DFT results

rev-vdW-DF2 predicts that an atomically thin sheet of ordered MoSe1.75S0.25 (space group R3m) (1 layer) has an energy of cleavage of 0.34 J m⁻². HSE06 gives Ti5Si3O (space group P6_3/mcm) an E_form of -1.32 eV/atom. r2SCAN predicts that Ni substituting for Rh in RhPtCu6 (space group P4/mmm) (1 in 4) has a mean density of states in a window of roughly ±0.4 eV centred on EF of 0.641 states/eV per atom. PBEsol gives a neutral As-on-Ga antisite (site 1 of 4) in Ga4Al4AsSb7 (space group P1) (32-atom cell) a calculated widest band gap in the vicinity of the Fermi level of 0.208 eV and a calculated HOMO-LUMO energy gap ΔEHL of 0.208 eV. r2SCAN gives Ti3Fe5RuGe3 (space group Imm2) a volume per atom of 12.2 Å3/atom. LDA predicts that Te_{S} (site 6 of 6) in HfTiS3Se (space group Cm) (1 in 18) (remark: doubtful: it includes the strain energy of another functional's geometry) has an energy of substitution of 1.21 eV. PBEsol+DMFT gives NaLiMnBr2Cl2 (space group Pm) a max. long-lived d moment (PM state) of 4.875 Bohr magnetons and a largest equal-time local magnetic moment of any d shell of 4.887 Bohr magnetons. PBEsol gives CoAgCu6 (space group P4/mmm) a mean density of states in a window of roughly ±0.4 eV centred on EF of 0.709 states/eV per atom, a near-EF spin polarization of -54.49 % and a maximum spin magnetic moment on a single atom of 1.253 Bohr magnetons. HSE12s gives a sheet of Bi2Sb2S3Se3 (remark: doubtful) an electron affinity χ of 4.65 eV. LAK predicts that YRu2Zn2C (space group P4/mmm) (remark: doubtful: it includes the strain energy of another functional's geometry) has an E_form of -0.29 eV/atom. r2SCAN predicts that Li_{Ag} in NbAgIn2 (space group P4/mmm) (1 in 8) has an a of 4.370 angstrom, a c-axis lattice parameter of 4.040 angstrom, a mean dopant–neighbour distance over the 12 closest atoms of 2.999 angstrom and a ΔV/V (per-atom volumes) of -0.317 %. PET-OMat-S (machine-learned potential) gives Cs2RbCr3Se6 (space group Cm) an E_form of -0.77 eV/atom.